First-principles data

Formula; Case; Theory; Remark; Result
pristine monoclinic HfO₂(001); "C atom (bonded to 3 H and C, and to Hf of the surface; one of 2 alike) of intact adsorbed ZnEt2, coverage 0.95 per nm²"; r2SCAN ΔSCF on r2SCAN+rVV10 geometries; "its lab check passed, but had no case like this; the surface is metastable, as it has a lower form"; C 1s core ionization energy (relative to the vacuum level of the surface with no adsorbate, calibrated using one experimental peak) 290.59 eV
bare GaN(10-10); "C atom (in C3H7O; bonded to 3 H and C; C-C 1.52 Å) of reacted iPrOH (split into C3H7O (on Ga) and H (on N)), coverage 1.01 per nm²"; PBEsol ΔSCF on r2SCAN+rVV10 geometries; "its lab check passed, but had no case like this; other products may be lower"; C 1s core ionization energy (relative to the vacuum level of the surface with no adsorbate, calibrated using one experimental peak) 289.33 eV
OH-terminated α-cristobalite SiO₂(101) bearing 4.9 single Si–OH groups per square nanometer; "C atom (in C4H10BO2; bonded to 2 H, O and C; one of 2 alike) of the adsorbed product of the step O-H* + B(OEt)3 → O-B(OEt)2* + EtOH, coverage 0.61 per nm²"; PBEsol ΔSCF on r2SCAN+rVV10 geometries; "its lab check passed, but had no case like this; the product may have lower forms"; C 1s core ionization energy (relative to the vacuum level of the surface with no adsorbate, calibrated using one experimental peak) 291.87 eV
monoclinic ZrO₂(1̄11) hydroxylated to 4.5 bridged OH groups/nm²; C atom (bonded to 3 H and Hf) of intact adsorbed Hf(MeCp)2Me(OMe), coverage 0.75 per nm²; r2SCAN ΔSCF on r2SCAN+rVV10 geometries; its lab check passed, but had no case like this; C 1s core ionization energy (relative to the vacuum level of the surface with no adsorbate, calibrated using one experimental peak) 287.64 eV
hydroxylated α-Al₂O₃(0001) surface with 15.3 bridging OH groups per nm²; "C atom (in a molecule with no bond to the surface; bonded to 3 H and N; one of 2 alike) of intact adsorbed 1,3-dimethylimidazol-2-ylidene, coverage 0.73 per nm²"; r2SCAN ΔSCF on r2SCAN+rVV10 geometries; -; C 1s core ionization energy (relative to the vacuum level of the surface with no adsorbate, calibrated using one experimental peak) 290.96 eV
ZnO(101̄0) (wurtzite), fluorinated, 11.9 F per square nanometre; "C atom (bonded to 3 H and Si; one of 2 alike) of intact adsorbed SiMe2(NMe2)2, coverage 0.75 per nm²"; HSE06 ΔSCF on r2SCAN+rVV10 geometries; "its lab check passed, but had no case like this; the surface is metastable, as it has a lower form; a bond of the surface opens"; C 1s core ionization energy (relative to the vacuum level of the surface with no adsorbate, calibrated using one experimental peak) 291.09 eV
bare, distorted (100) surface of cubic TaN; "C atom (bonded to H, 2 C and Co; one of 4 alike) of intact adsorbed CoCp2, coverage 0.65 per nm²"; RPBE ΔSCF on r2SCAN+rVV10 geometries; "its lab check passed, but had no case like this; the thin slab distorts; the surface is metastable, as it has a lower form; partly dissociated, with a bond stretched by over 18%; the slab is probably too thin, so it may be 0.4 eV off"; C 1s core-level binding energy relative to EF (calibrated against one experimental peak) 284.21 eV
adsorbate-free Ge(100) with buckled Ge-Ge dimers in a p(2×2) arrangement; "C atom (bonded to 2 H, C and Al; one of 3 alike) of intact adsorbed AlEt3, coverage 0.78 per nm²"; PBEsol ΔSCF on r2SCAN+rVV10 geometries; "its lab check passed, but had no case like this; at best metastable, as a reacted form is lower"; C 1s core ionization energy (relative to the vacuum level of the surface with no adsorbate, calibrated using one experimental peak) 287.79 eV